compound  symmetry  case  theory  V/N [Å3/atom]
TiGaSi  Cmcm, No. 63  +1.2% biaxial strain in the (001) plane  DFT (PBEsol)  14.9